Calculated properties

| compound | symmetry | system | theory | remark | result |
|---|---|---|---|---|---|
| bare, unpassivated (110) RuAl | - | surface Ru atom (bonded to 6 Al and 4 Ru, and to I of the adsorbate; 0.1 Å above the adsorbate-free surface's top heavy atom; one of 2 alike) beside intact adsorbed SiH2I2, 1.00 nm⁻² coverage | RPBE ΔSCF on r2SCAN+rVV10 geometries | its lab check passed, but had no case like this; its calibration, in a metal, may not carry over; at best metastable, as a reacted form is lower | Fermi-referenced Ru 3d5/2 XPS binding energy calibrated to a single measured peak 278.81 eV |
| substitutional Ag on the Rh site 3.3 Å below the Si-terminated (011) surface of MnP-type RhSi | - | crystal axes b, a, c in order of increasing length | rev-vdW-DF2 | - | height of Ag relative to the top atomic plane of the clean surface -3.21 Å; shift of Ag from its lattice site 0.11 Å; nearest-neighbor Ag–Si distance 2.53 Å; nearest-neighbor Ag–Rh distance 2.81 Å; AIM atomic charge q_Ag -0.25 e; maximum host-atom displacement Δr_max 0.23 Å |
| Ru | Fm-3m, no. 225 | Mg on Ru's site at the intrinsic stacking fault on (111) | r2SCAN (VASP) | - | relaxation volume at a bulk-like site far from the fault plane 3.4 Å3 |
| oxygen vacancy with incorporated sulfur near the interface between amorphous HfO2 and the amorphous InGaZn4O7 beneath it | - | 0.6 Å into the a-InGaZn4O7 from interface 1 | TASK | one site in one model; the glass itself may hold the carrier; includes a wider rearrangement of the stack; the same calculation in HSE06 missed its lab check | +4/0 CTL referenced to the VBM of amorphous InGaZn4O7 0.96 eV; +2/0 CTL referenced to the VBM of amorphous InGaZn4O7 0.91 eV |
| Al3Ta | I4/mmm, no. 139 | Al-on-Ta antisite defect (Al_Ta), tetragonal D0_22-ordered, space group I4/mmm (No. 139) | PBEsol + dilute-defect thermodynamics with r2SCAN vibrations | not checked against measurements | log₁₀ of the thermal-equilibrium defect concentration per lattice site at 400 °C at exact stoichiometry -14.7; log10 c_eq (per lattice site) at 400 °C, Al-rich by 0.2 at.% -6.0; log10 c_eq (per lattice site) at 400 °C, Ta-rich by 0.2 at.% -21.3 |
| reaction cyclo[CH(SiH)CHCHCHCH]* → (Cp)* + SiH* on Sc/Si-terminated ScSi(010) (axes c < a < b) | - | - | optB88-vdW//rev-vdW-DF2 | not checked against measurements; the program warned about an electronic state | reaction energy at infinite separation of the adsorbed species -1.35 eV |
| the gas-phase dissociative electron attachment e⁻ + RuCl3(NH2) → RuCl2(NH2) + Cl⁻ | - | - | PBE0-D3(BJ)//ωB97X-D3(BJ) | not checked against measurements | thermodynamic threshold (T = 0 K) -0.86 eV |
| NTi2 | P4_2/mnm, no. 136 | F trapped at a vacancy of N | RPBE on rescaled r2SCAN geometries | not checked against measurements | log10 of the vacancy concentration per host atom required to trap 50% of the F at 100 °C -9.5; log10 of the vacancy concentration per host atom required to trap 50% of the F at 400 °C -5.2; log10 of the vacancy concentration per host atom required to trap 50% of the F at 800 °C -3.2 |
| Si2Cl6 adsorbate on non-crystalline InGaZnO4 with an areal density of 6.9 OH groups per nm² | - | molecular adsorption, coverage 0.86 nm⁻² | r2SCAN+rVV10 | one small patch, and a learned potential made the glass; the surface is metastable, as it has a lower form; at best metastable, as a reacted form is lower in r2SCAN+rVV10; a bond of the surface opens | Bader charge on the adsorbate (net, positive for electron loss) 0.14 e; adsorption-induced vacuum level shift 0.67 eV |
| O-for-N substitution in a suspended h-BN monolayer | - | - | dielectric-dependent range-separated hybrid r2SCAN | the electrons may not be bound; such values missed their lab check | acceptor level (0/-1) above E_v 8.17 eV; CTL (0/-1) w.r.t. vacuum 0.32 eV |
| amorphous mixed oxide of indium, gallium and zinc in the atomic proportions 4:1:1 | - | O atom (neighbours Ga at 2.05 Å (which has 5 O), In at 2.11 Å (5 O), In at 2.24 Å (6 O), In at 2.29 Å (6 O)), no defects, quench #1, broadening = 1 eV, energy calibrated to expt. ZnO peak | LAK with a full core hole on r2SCAN geometries | not checked against measurements; a learned potential made the glass | O K-edge absorption cross section at the 1st of 2 peaks 1.12 Mb; σ_abs at O K-edge peak 2 of 2 0.74 Mb |
| amorphous-phase AlOF | - | reaction Al* + F* + CH4(g) → Al(CH3)* + HF(g) at a top Al atom (originally bonded to 4 F and 2 O), surface: rebuilt, cell area: 1.39 nm² | rev-vdW-DF2//r2SCAN+rVV10 | not checked against measurements; one site of one small amorphous model | ΔE of ligand uptake 2.10 eV |
| the aqueous conversion of [Cu(C3H3O4)(H2O)4]⁺ (square pyramidal, doublet, ligand bound by 1 carboxyl O, protonated at carboxyl O) to [Cu(C3H3O4)(H2O)5]⁺ (octahedral, doublet, ligand bound by 1 carboxyl O, protonated at carboxyl O) | - | balanced by liquid water; ligand, in any protonation state: malonate | ωB97M-V/SMD//B3LYP-D4 with no outer waters | not checked against measurements | standard ΔG at 25 °C 4.7 kJ/mol |
| a-HfO2 with a surface OH coverage of 6.7 per nm² | - | reaction C5H13O3Si* + H2O → C5H14O3Si + OH* at a full inhibitor layer of trimethoxy(propyl)silane (bound by Si(nPr)(OMe)3 + H* → SiC5H13O2* + CH4O; 2.5 per nm²), surface cell area 1.19 nm², p = 10 Pa | transition-state theory on ωB97M-V//r2SCAN+rVV10 | r2SCAN+rVV10 missed its lab check on layers' densities and losses; one patch of a glass that a learned potential made; the loss may only thin the layer | log10 of the net turnover frequency in s⁻¹ at 150 °C, neglecting competing reactions -2.8; log10 of the net turnover frequency in s⁻¹ at 250 °C, neglecting competing reactions -2.2; log10 of the net turnover frequency in s⁻¹ at 350 °C, neglecting competing reactions -1.7; log10 of the net turnover frequency in s⁻¹ at 450 °C, neglecting competing reactions -1.4 |
| the aqueous cleavage of the Hf-O bond of Hf(OH)3-OHf(OH)3 (a cluster model of HfO2) by HF2⁻ | - | 3 further explicit waters, etchant at 1 mol/L, a path on which the metal first binds the new group | r2SCAN-D4/SMD//B3LYP-D4 | this method missed its lab check; includes the metal's uptake of water; the metal may hold too few waters; forms with a further bridge, which can be much lower, were left out | Gibbs free energy of association of the separated reactants into the reactant complex at 25 °C -60.8 kJ/mol; ΔG of TS1 for Hf-F bond formation at 25 °C with respect to the separate reactants -52.4 kJ/mol; Gibbs energy change at 25 °C from the separated reactants to the first intermediate (bond uncleaved, metal bearing a new group other than water) -117.4 kJ/mol; ΔG‡ of TS2 (2 H transfers) measured from the separated reactants at 25 °C -84.6 kJ/mol; G(INT2) − G(separated reactants) at 25 °C (bond intact, new non-aqua ligand on the metal) -115.6 kJ/mol; free-energy change at 25 °C on going from the isolated reactants to the third transition state (formation of the Hf-F bond) -86.0 kJ/mol |
| BaGaGe | P63/mmc | r2SCAN structure | r2SCAN+SOC + Boltzmann transport with a constant mean free path | the same calculation in r2SCAN missed its lab check | effective carrier density derived from the magnitude of the averaged Hall coefficient at 295 K 1.96 ×10²² cm⁻³; 295 K Hall mobility per nm of MFP 1.27 cm²/(V s) |
| clean Si(001)-2x1 with its in-plane lattice constant changed by −1.5% | - | reaction Sn (second layer) + Si (top layer) → Sn (top layer) + Si (second layer) (direct exchange between the top two layers; the two bonded atoms swap places directly, with no adatom or vacancy to help), slab model with a 2.29 nm² lateral cell | transition-state theory on HSE06-D3(BJ)//r2SCAN+rVV10 | not checked against measurements; a bare dimer is flat rather than buckled in some state; a spin crossing wasn't calculated; a structure isn't fully relaxed; its electronic state is in doubt | log10(k/s⁻¹) at 400 °C 6.1; log10(k/s⁻¹) at 600 °C 7.7; log10(k/s⁻¹) at 800 °C 8.8; log10(k/s⁻¹) at 1000 °C 9.5 |
| polar o-ZrO2 with 6.25% of the cations replaced by C | - | fully relaxed, one Zr30C2O64 special quasirandom structure (SQS), single-domain, x_1 along the long axis and x_3 along P, with P referenced to fluorite | r2SCAN+rVV10 | not checked against measurements | elastic tensor component C11 338 GPa; elastic tensor component C22 353 GPa; elastic tensor component C33 365 GPa; elastic tensor component C23 123 GPa; elastic tensor component C13 111 GPa; elastic tensor component C12 128 GPa |
| protonolysis reaction SiH4(g) + HI(g) → SiH3I(g) + H2(g) | - | - | transition-state theory with Eckart tunneling on r2SCAN-D4//ωB97X-D3(BJ) | the same calculation in ωB97M-V missed its lab check on rates | base-10 logarithm of the limiting high-pressure rate constant k_∞ in cm³ molecule⁻¹ s⁻¹ at 100 °C -31.4; base-10 logarithm of the limiting high-pressure rate constant k_∞ in cm³ molecule⁻¹ s⁻¹ at 200 °C -27.2; base-10 logarithm of the limiting high-pressure rate constant k_∞ in cm³ molecule⁻¹ s⁻¹ at 300 °C -24.5; base-10 logarithm of the limiting high-pressure rate constant k_∞ in cm³ molecule⁻¹ s⁻¹ at 400 °C -22.5 |
| gas-phase oxidative addition of NH3 to Ru(CO)3 to form RuH(NH2)(CO)3 | - | - | ωB97M-V//ωB97X-D3(BJ) | this method missed its lab check on transition metals' reaction enthalpies | enthalpy of reaction at 298 K -126.9 kJ/mol; ΔG_rxn (100 °C, 1 bar) -67.7 kJ/mol; ΔG_rxn (200 °C, 1 bar) -51.8 kJ/mol; ΔG_rxn (300 °C, 1 bar) -36.1 kJ/mol; ΔG_rxn (400 °C, 1 bar) -20.6 kJ/mol |
| clean Si(001)-2x1, one Ga in the nearest non-bonded like site of the top layer | - | reaction PH3(g) → PH2* + H* (dissociative adsorption) at the two atoms of one dimer (bare Si and bare Si), slab model with a 2.36 nm² lateral cell | transition-state theory on RPBE//r2SCAN+rVV10 | r2SCAN+rVV10 missed its lab check on barriers; the adsorbed state is at another site | log10(k/s⁻¹) from the adsorbed state at 400 °C 7.5; log10(k/s⁻¹) from the adsorbed state at 600 °C 8.6; log10(k/s⁻¹) from the adsorbed state at 800 °C 9.3; log10(k/s⁻¹) from the adsorbed state at 1000 °C 9.8 |
| Rh | Fm-3m, no. 225 | adsorbed atomic O on the (111) surface, stepped (557) surface, unreconstructed, close-packed {100}-faceted steps, 13.1 Å terraces, O adsorbed every 8.0 Å along the step, coordinated to 2 step-edge Rh | r2SCAN+rVV10 on rescaled PBEsol geometries | not checked against measurements; run without spin, though the metal is nearly magnetic | energy relative to the most stable terrace site -0.15 eV |
| gas-phase dissociative ionization e⁻ + SeCl(SMe) → Se(SMe) + Cl⁺ + 2 e⁻ | - | - | B2GP-PLYP-D3(BJ)//ωB97X-D3(BJ) | not checked against measurements | thermodynamic threshold (T = 0 K) 15.18 eV |
| isolated neutral Cu–Ag atom pair | - | lowest-lying state found, classical elastic scattering, repulsive part of the interaction, vs. relative kinetic energy | scalar-relativistic r2SCAN | not checked against measurements | momentum transfer cross-section σ_mt at a collision energy of 100 eV 4.24 Å²; momentum transfer cross-section σ_mt at a collision energy of 300 eV 2.67 Å²; momentum transfer cross-section σ_mt at a collision energy of 1000 eV 1.45 Å²; momentum transfer cross-section σ_mt at a collision energy of 3000 eV 0.788 Å² |
| interstitial C in a TiN(001)/m-ZrO2(010)/TiN(001) stack with an excess of 5.5 O per nm² | - | at interface 1, 1.3 Å away from the last atomic plane of the electrode, 9.2×10¹³ cm⁻² | HSE | one site in one model; not checked against measurements | formation energy at the electrode's Fermi level (against graphite) 2.15 eV |
| W(110) bearing a Cp adlayer | - | slab area 1.14 × 10⁻¹⁴ cm² per cell | rev-vdW-DF2 | lies above a mixture of thinner and denser layers in rev-vdW-DF2 | electron work function at a surface coverage of 2.6 nm⁻² 3.55 eV; Δq_Bader per adsorbate (mean, negative for electron gain) at 2.6 nm⁻² -1.23 e |
| Si(100)-(2×1), with one Cl on each dimer atom | - | etch step (*Si)2(*SiCl)Si• + CH2F2(g) → (*Si)2(*SiCl)SiF + CH2F(g) (the dangling bond taking F from CH2F2), 1.18 nm² cell | r2SCAN+rVV10 | its k-points omit Γ, so the gap may be too wide | vacuum-aligned HOMO level of the starting slab -6.07 eV; E_LUMO (slab, before reaction, vs. vacuum) -4.94 eV; top of the slab's occupied states relative to vacuum at the end of the step, with any evolved gas removed -6.27 eV |
| gas-phase reaction Zn(C2H5)I → Zn(C2H5) + I | - | - | ωB97M(2)//PBE0-D3(BJ) | not checked against measurements | reaction enthalpy at 298 K 338.1 kJ/mol |
| aqueous [Co(C6H5O)(H2O)5]⁺ | - | octahedral, quartet, ligand bound by 1 phenolic O; ligand, in any protonation state: phenolate | ωB97M-V/SMD//B3LYP-D4 with no outer waters | - | orbital energy of the HOMO -8.035 eV; LUMO energy (may be a diffuse state) 0.497 eV; continuum solvation free energy ΔG_solv -321.8 kJ/mol; dipole moment relative to the centre of mass 11.93 D |
| polar o-Hf0.5Zr0.5O2 with 6.25% of the cations replaced by Ti | - | film orientation (001), -2% biaxial strain, Hf15Zr15Ti2O64 simulation cell, one quasi-random structure | r2SCAN+rVV10 | - | cell volume normalized per cation site 32.31 Å3; average polar distortion amplitude per anion, measured from the fluorite positions 0.304 Å; average in-plane stress (positive = tensile, negative = compressive) -9.9 GPa |
| gaseous Si(OH)(OMe)2 | - | name: hydroxodimethoxosilicon | ωB97M-V//ωB97X-D3(BJ) | - | E(cation//cation) − E(cation//neutral) -1.60 eV; energy change on structural relaxation of the anion after vertical electron attachment -0.84 eV |
| step from cyclo[CCHCH(O)CHCHCH]* and O* (initial state) to cyclo[CCCH(O)CHCHCH]* and OH* (final state) on the Mo(110) facet | - | - | r2SCAN+rVV10//rev-vdW-DF2 | not checked against measurements | reaction energy at infinite separation of the adsorbed species 0.99 eV |